First-principles data

Q: What does r²SCAN+rVV10 give for a (10$\bar{1}$1) slab of In$_{4}$CdSb$_{4}$S (space group R3m, No. 160) (terminated by half a plane of Sb, with In and Sb beneath)?
A: The work function φ is 4.19 eV.